DFT results

Crystal; Symmetry; Case; Theory; Remark; Result
ZnInGaO4; R3m; Se on O's site, ordered model, (1 Ga + 3 Zn)-coordinated O site, neutral, 1e20 defects/cm³, averaged over directions; r2SCAN + T-matrix and Boltzmann transport; "this method missed its lab check; the real, disordered material conducts heat much less well"; "lattice thermal conductivity at room temperature with a boundary scattering length of 20 nm 4.90 W/m-K; lattice thermal conductivity at room temperature with a boundary scattering length of 100 nm 7.97 W/m-K; lattice thermal conductivity at room temperature with a boundary scattering length of 1000 nm 13.1 W/m-K"
alpha-Ga2O3; R-3c; fluorine on the oxygen site (F_O), charge +1, no free-carrier scattering, 1e20 defects/cm³, averaged over directions; HSE06 (partly with r2SCAN force constants) + T-matrix and Boltzmann transport; "the same calculation in r2SCAN missed its lab check on dopants that give free carriers; the defect's scattering is probably a little low"; κ_lat at room temperature with the defect modeled as a pure force-constant perturbation 14.3 W/m-K
α-Al2O3; R-3c; phosphorus on the oxygen site (P_O), charge -1, no free-carrier scattering, 1e20 defects/cm³; HSE06 (partly with r2SCAN force constants) + T-matrix and Boltzmann transport; "the same calculation in r2SCAN missed its lab check on dopants that give free carriers; the defect's scattering is probably a little low"; "phonon thermal conductivity normal to the c-axis at room temperature 27.4 W/m-K; lattice contribution to the thermal conductivity in the c direction at room temperature 28.3 W/m-K"
4H-SiC; -; molybdenum on the silicon site (Mo_Si), 4H polytype, quasi-cubic (k) Si site, charge +2, no free-carrier scattering, 1e20 defects/cm³, averaged over directions; HSE06 (partly with r2SCAN force constants) + T-matrix and Boltzmann transport; "the same calculation in r2SCAN missed its lab check on dopants that give free carriers; the defect's scattering is probably a little low; from a small supercell, whose images affect the defect strongly"; "lattice thermal conductivity at room temperature with a boundary scattering length of 20 nm 24.6 W/m-K; lattice thermal conductivity at room temperature with a boundary scattering length of 100 nm 49.6 W/m-K; lattice thermal conductivity at room temperature with a boundary scattering length of 1000 nm 82.4 W/m-K"
wurtzite AlN; -; silver on the aluminum site (Ag_Al), charge -2, no free-carrier scattering, averaged over directions; PBEsol (partly with r2SCAN force constants) + T-matrix and Boltzmann transport; "the same calculation in r2SCAN missed its lab check on dopants that give free carriers; the defect's scattering is probably a little low; from a small supercell, whose images affect the defect strongly"; "κ_lat(300 K) at a defect concentration of 1×10¹⁷ cm⁻³ 310 W/m-K; lattice thermal conductivity at room temperature for a defect concentration of 1 × 10¹⁸ cm⁻³ 296 W/m-K; phonon contribution to the thermal conductivity at room temperature with 1 × 10¹⁹ defects per cm³ 238 W/m-K; 300 K lattice thermal conductivity at a defect density of 1E20 cm-3 107 W/m-K; κL at room temperature with 1 × 10²¹ defects/cm³ 28.6 W/m-K"
zinc-blende GaAs; -; barium on the gallium site (Ba_Ga), charge -1, Ba relaxed off the site, no free-carrier scattering; r2SCAN + T-matrix and Boltzmann transport; "this method missed its lab check on dopants that give free carriers; the defect's scattering is probably a little low; rough, as an atom is too loosely held to be harmonic"; "κ_lat(300 K) at a defect concentration of 1×10¹⁷ cm⁻³ 42.3 W/m-K; lattice thermal conductivity at room temperature for a defect concentration of 1 × 10¹⁸ cm⁻³ 40.7 W/m-K; phonon contribution to the thermal conductivity at room temperature with 1 × 10¹⁹ defects per cm³ 31.9 W/m-K; 300 K lattice thermal conductivity at a defect density of 1E20 cm-3 14.6 W/m-K; κL at room temperature with 1 × 10²¹ defects/cm³ 4.04 W/m-K"
alpha-GaN; -; boron on the nitrogen site (B_N), charge +4, B relaxed off the site, like an interstitial beside a vacancy, no free-carrier scattering, averaged over directions; r2SCAN + T-matrix and Boltzmann transport; "this method missed its lab check on dopants that give free carriers; the defect's scattering is probably a little low; rough, as it's largely extrapolated to long waves; rough, as a distortion around the defect is nearly unstable"; κL at room temperature with 1 × 10²¹ defects/cm³ 16.4 W/m-K
monoclinic HfO2; P2_1/c; fluorine on the oxygen site (F_O), threefold O site, charge -1, no free-carrier scattering, 1e20 defects/cm³, averaged over directions; r2SCAN + T-matrix and Boltzmann transport; "this method missed its lab check on dopants that give free carriers; the change in the bonds probably reaches beyond the atoms calculated; the host's anharmonic force constants fit less well than usual; sensitive to a small gap between the defect's levels"; lattice thermal conductivity at room temperature with defect scattering from the mass difference only 13.0 W/m-K
MgO; Fm-3m; nitrogen on the oxygen site (N_O), neutral, 1 unpaired electron, 1e20 defects/cm³; HSE06 (partly with r2SCAN force constants) + T-matrix and Boltzmann transport; "the same calculation in r2SCAN missed its lab check; leaves out scattering by the defect's spin or reorientation; the change in the bonds probably reaches beyond the atoms calculated"; "lattice thermal conductivity at room temperature with defect scattering from the mass difference only 54.8 W/m-K; κ_lat at room temperature with the defect modeled as a pure force-constant perturbation 46.0 W/m-K"
cubic diamond (C); -; substitutional tellurium impurity (Te_C), charge -1, 1 unpaired electron, Te relaxed off the site, no free-carrier scattering; PBEsol (partly with r2SCAN force constants) + T-matrix and Boltzmann transport; "the same calculation in r2SCAN missed its lab check on dopants that give free carriers; leaves out scattering by the defect's spin or reorientation; rough, as it's largely extrapolated to long waves; from a small supercell, whose images affect the defect strongly"; κL at room temperature with 1 × 10²¹ defects/cm³ 85.8 W/m-K
wurtzite ZnO; -; calcium on the zinc site (Ca_Zn), neutral, 1e20 defects/cm³, averaged over directions; HSE06 (partly with r2SCAN force constants) + T-matrix and Boltzmann transport; the same calculation in r2SCAN missed its lab check; "lattice thermal conductivity at room temperature with a boundary scattering length of 20 nm 10.2 W/m-K; lattice thermal conductivity at room temperature with a boundary scattering length of 100 nm 19.4 W/m-K; lattice thermal conductivity at room temperature with a boundary scattering length of 1000 nm 31.8 W/m-K"
B3 AlP; -; chlorine on the phosphorus site (Cl_P), charge +2, no free-carrier scattering, 1e20 defects/cm³; r2SCAN + T-matrix and Boltzmann transport; "this method missed its lab check on dopants that give free carriers; the defect's scattering is probably a little low"; κ_lat at room temperature with the defect modeled as a pure force-constant perturbation 52.3 W/m-K